First-principles data

Formula  Symmetry  Theory  Remark  Formation energy per atom [eV per atom]  expt.
Ca2Ga2Al2Se7S  Pm  r2SCAN+rVV10  -  -1.25  -
LaAuGa2Al4  P4/mmm  PBEsol  -  -0.50  -
Au3Cu  P4/mmm  TPSS  -  -0.03  Au3Cu (phase not stated): formation enthalpy = -16.1 kJ/mol (298 K)
CsIrSe2  R-3m  RPA@r2SCAN  -  -0.73  -
Zn4S3Se  R3m  PET-OMAD-S (machine-learned potential)  -  -0.78  -
Mg2PbGeSb4  I-4  BLYP  -  -0.19  -
SrCd3S4  P4/mmm  r2SCAN+D3(BJ)  -  -1.19  -
MoVS2Se2  P-6m2  LDA  doubtful: it includes the strain energy of another functional's geometry  -0.84  -
NiAuSn2  P-3m1  LDA  -  -0.31  -
Pb7Se2Te5  C2/m  PBEsol  -  -0.41  -
Sc2Ru3Al  Cmmm  PET-MAD-S 1.6 (machine-learned potential)  -  -0.61  -
HgSb2Se2Cl2  C2/m  r2SCAN+D3(BJ)  doubtful: it includes the strain energy of another functional's geometry  -0.51  -